Simulation summary

crystal & symmetry & functional & electronic density of states near the Fermi level (within about 0.2 eV) [states/eV per atom] \\
\hline
cubic CaGa₆ & Pm3̄m & DFT (r2SCAN) & 0.143 \\